First-principles data

At the PBEsol level, C1 N3 Nb4 in P-3m1 (+1% [0001] uniaxial strain) shows a N(E) within ~0.2 eV of EF of 0.350 states/eV per atom, an energy relative to the unstrained structure of 1.078 meV atom⁻¹ and an axial stress under uniaxial loading (tensile positive) of 3.247 GPa.
According to PBEsol, C4 Hf2 Si1 W1 in P3m1 has a N(E) within ~0.2 eV of EF of 0.457 states/eV per atom.
According to PBEsol, Ag1 Cu2 Sn1 in Pmm2 has a N(E) within ~0.2 eV of EF of 0.277 states/eV per atom.
At the PBEsol level, Au2 Cd1 Pd1 Zn4 in R-3m shows a N(E) within ~0.2 eV of EF of 0.263 states/eV per atom.
At the r2SCAN level, Nb1 O6 Pb2 Sn1 in P4/mmm (2.5 GPa) shows a N(E) within ~0.2 eV of EF of 0.339 states/eV per atom.
At the RPBE level, Ni1 Pt1 V1 in Imm2 shows a N(E) within ~0.2 eV of EF of 0.869 states/eV per atom and a mean Fermi velocity ⟨vF⟩ of 3.380 10⁵ m/s.
According to TPSS, Ag4 Cu1 In1 Sn2 in Pm (ε_biax = -3% in the (010) plane, all other strains zero) has a N(E) within ~0.2 eV of EF of 0.292 states/eV per atom.
At the PBE level, Cu3Au-type PdCu3 shows a N(E) within ~0.2 eV of EF of 0.358 states/eV per atom, a GH of 47.96 GPa, a VRH-averaged elastic modulus E of 129.7 GPa, a C11 of 180.6 GPa, a C12 of 128.8 GPa and a C44 of 72.41 GPa.
At the PBEsol level, NbTiIr4 in F-43m (on the lattice of ZrTiIr4) shows a N(E) within ~0.2 eV of EF of 1.367 states/eV per atom.
According to PBE, ordered TiSi0.5Ge0.5 in Pmmm (ε_biax = -1.5% in the (001) plane, all other strains zero) has a N(E) within ~0.2 eV of EF of 0.577 states/eV per atom.
At the LAK level, TiWCr2C2 in P4mm shows a N(E) within ~0.2 eV of EF of 0.558 states/eV per atom.
At the AM05 level, C49 TiSi2 in Cmcm shows a N(E) within ~0.2 eV of EF of 0.270 states/eV per atom.
According to PBE, Ir1 Rh2 in P-3m1 (ε_biax = -2.4% in the (0001) plane, all other strains zero) has a N(E) within ~0.2 eV of EF of 1.133 states/eV per atom, an energy relative to the unstrained structure of 39.97 meV atom⁻¹ and an average in-plane stress (tensile positive) of -20.08 GPa.
According to PBE, an isolated sheet of Co1 Sb2 Se4 has a N(E) within ~0.2 eV of EF of 0.394 states/eV per atom and a maximum local spin moment of 0.904 μB.
At the MS2 level, D019 Fe3Sn in P63/mmc (spins alternating (0001) planes) shows a N(E) within ~0.2 eV of EF of 0.738 states/eV per atom and a maximum local spin moment of 2.173 μB. Experimentally, Fe3Sn (D0_19, P63/mmc) has an ordered moment of 2.27 μB (for Fe, 77 K).
At the LDA level, Ni3 Te2 in P21/m (biaxially strained by -0.5% in the (001) plane) shows a N(E) within ~0.2 eV of EF of 0.816 states/eV per atom.